Calculated properties

Compound & Space group & System & Functional & Remark & Result \\
\hline
SnZnSe$_{2}$ & P6$_{3}$mc, hexagonal & two-dimensional crystal, 2 ML & rVV10 & - & calculated energy band gap 0.79 eV \\
Ga$_{2}$TeS$_{4}$ & C2/m, monoclinic & - & r2SCAN+rVV10 & doubtful: it includes the strain energy of another functional's geometry & formation energy from the elements -0.59 eV/atom \\
UPt (001) & Cmcm, orthorhombic & 6.0 Å thick film & hybrid DFT (HSE06) & doubtful & workfunction 3.73 eV \\
NaAgGa$_{2}$S$_{4}$ & I$\bar{4}$, tetragonal & neutral Ga monovacancy (site 2 of 2), periodic cell with 32 atoms & HSE12 & - & calculated largest E$_{g}$ near the Fermi energy 2.346 eV; calculated highest occupied to lowest unoccupied eigenvalue gap 0.219 eV; net spin magnetization integrated over the cell 3 Bohr magnetons; largest on-site spin moment 0.300 Bohr magnetons \\